compound	symmetry	case	functional	remark	substitution energy [eV]
Ga2Ni4La3	No. 12	Al_Ga center, 1/6 substitution	HSE06	doubtful: it includes the strain energy of another functional's geometry	0.10
SnSrGeO5	No. 15	Si_Sn center, 1/4 substitution	HSE06	-	-2.34
ZrIBr2	No. 63	Se_Br center, 1/16 substitution	LDA	doubtful: it includes the strain energy of another functional's geometry	0.62
InAuMg2	No. 123	Ge_In center, 1/8 substitution	LDA	doubtful: it includes the strain energy of another functional's geometry	0.07
Cu3AsSe4	No. 121	Ge_Cu center (site 2 of 2), 1/12 substitution	PET-OMAD-S (machine-learned potential)	-	0.67
hexagonal GaInO3	-	Al_In center, 1/8 substitution	SevenNet-l3i5 (machine-learned potential)	-	-2.81
ZrHf3C3N	No. 8	O_N center (next to 3 Hf and 3 Zr), 1/6 substitution	HSE06	-	-1.69
Ga3S4	No. 141	Cd_Ga center (4-fold site), 1/12 substitution	r2SCAN	-	-0.70